First-principles data

SrRhAsF (space group P4/nmm) was studied in r²SCAN, where its electrons per atom (filled shells, F 2p) equals 5.8 and its band centre from the Fermi level (filled shells, F 2p) equals -6.99 eV.
Zr(NH3)F4 (space group P-1) was studied in r2SCAN+rVV10, where its electrons per atom (filled shells, F 2p) equals 5.6 and its band centre from the valence band top (filled shells, F 2p) equals -2.63 eV.